First-principles data

crystal  system  functional  remark  intrinsic activation barrier (referenced to the adsorbed reactants) [eV]  transition-state energy relative to the separated reactants [eV]  reverse activation energy [eV]  effective activation energy Ea,eff (greatest rise from any state to any later state) [eV]
hydrogen-passivated Si0.5Ge0.5(100)-2×1 surface with a single H bonded to every dimer atom  etch step (*Ge)(*GeH)(*Si)SiH + HF(g) → (*Ge)(*GeH)SiHF + *SiH (HF breaking the Si-Si back bond), silicon atom with starting bonds of 1.49 Å to hydrogen, 2.36 Å to silicon and 2.40 and 2.45 Å to germanium, losing the 2.36 Å bond, 1.22 nm² simulation cell  HSE06-D3(BJ)//r2SCAN+rVV10 with a ωB97M-V cluster correction  r2SCAN+rVV10 missed its lab check on barriers; one random arrangement of the alloy  1.83  1.64  2.30  1.83